Simulation summary

| crystal | symmetry | functional | magnetic moment [μB per atom] |
|---|---|---|---|
| Mg3B5C | P-62m | r²SCAN | 0.0 |
| BiSbTeSe$_2$ | R3m, rhombohedral | r²SCAN+rVV10 | 0.0 |
| TlZrS$_2$ | R$\bar{3}$m, rhombohedral | GGA-PBEsol | 0.0 |
| Tl$_2$CaSe$_2$ | R$\bar{3}$m, rhombohedral | r²SCAN+rVV10 | 0.0 |
| CaCuZn$_3$Al | P$\bar{6}$m2, hexagonal | GGA-PBEsol | 0.0 |
| BaTa$_2$S$_4$ | Pmc2$_1$, orthorhombic | r²SCAN | 0.0 |
| SrAcSn$_2$O$_6$ | Imm2, orthorhombic | GGA-PBE | 0.0 |
| Li$_2$Mg$_2$S$_3$ | Imm2, orthorhombic | r²SCAN | 0.0 |
| K7SbS6 | R3 | r²SCAN | 0.0 |
| Ba$_2$HfPoO$_6$ | Fm$\bar{3}$m, cubic | HSE | 0.0 |
| Ba$_3$InN | C2/m, monoclinic | r²SCAN | 0.0 |
| rhombohedral double perovskite Ba$_2$BiSbO$_6$ | - | r²SCAN | 0.0 |
| RbNaSO$_4$ | Cm, monoclinic | r²SCAN+rVV10 | 0.0 |
| Li$_4$BaCd | P$\bar{3}$m1, trigonal | r²SCAN | 0.0 |
| LaNiGe | P6$_3$/mmc, hexagonal | r²SCAN | 0.0 |
| PdSb2 | Pnnm | r²SCAN | 0.0 |
| Na$_2$SrSbH | Pmma, orthorhombic | r²SCAN+rVV10 | 0.0 |
| Li$_3$CuCl$_4$ | I4/mmm, tetragonal | r²SCAN+rVV10 | 0.0 |
| ScCd$_2$In$_3$ | P$\bar{3}$m1, trigonal | r²SCAN | 0.0 |
| Li$_2$NiF$_4$ (lithium tetrafluoronickelate(II)) | I4/mmm, tetragonal | r²SCAN+U | 0.0 |
| Na$_2$SbAsSe$_4$ | P$\bar{1}$, triclinic | r²SCAN+rVV10 | 0.0 |
| CsRuHgAs | Cmce, orthorhombic | r²SCAN | 0.0 |
| Li$_3$Cu$_3$P$_2$ | R3m, rhombohedral | GGA-PBE | 0.0 |
| BaPdO$_2$ | P4/mmm, tetragonal | r²SCAN | 0.0 |